Q: What does HSE06 give for a sheet of WMoO6 (Pm) (2 layers)?
A: The calculated electronic band gap is 1.9 eV.

Q: What does HSE06 give for the (11-20) face of rhombohedral Cd2In2O5 (R3m, #160) (3.5 Å film)?
A: The calculated electronic band gap is 2.2 eV.

Q: What does r2SCAN+rVV10 give for an isolated sheet of rhombohedral Lu2PbCl2 (R-3m, #166) (3 layers)?
A: The calculated electronic band gap is 0.0 eV.

Q: What does HSE06 give for orthorhombic NbCuSn (Pnma, #62)?
A: The calculated electronic band gap is 0.0 eV.